DFT results

| formula | space group | system | method | mean atomic volume [Å³/atom] |
|---|---|---|---|---|
| Zr$_5$Ge$_3$ | No. 193 | at 12 GPa | r²SCAN | 18.3 |
| NiPd$_5$Ge$_4$ | No. 6 | -1.5% [100] uniaxial strain | MACE-MPA-0 (machine-learned potential) | 15.9 |